Calculations on the recoil ejection of HfF4 from the surface of rearranged form of fluorinated monoclinic HfO2(-111), with F, then modified (O replaced by 2 F: 4.6 per nm²) (kick along the outward normal to the group HfF4 as a whole with ligands that it shared with its neighbours, which has 2 Hf-F and 2 F-Hf bonds to the surface and whose Hf lies 1.26 Å below the highest atom, 1.31 nm² cell at 0 K, one trajectory after a recoil of 4.253 eV) with r²SCAN molecular dynamics (remark: may be off, as the trajectory didn't conserve energy well) yield a gain in potential energy (at 32.04 fs) of 1.04 eV, a gain in potential energy (at 71.04 fs) of 2.14 eV, a gain in potential energy (at 119.04 fs) of 2.62 eV, a gain in potential energy (at 185.04 fs) of 2.96 eV, a gain in potential energy (at 263.04 fs) of 3.25 eV and a gain in potential energy (at 359.03 fs) of 3.28 eV.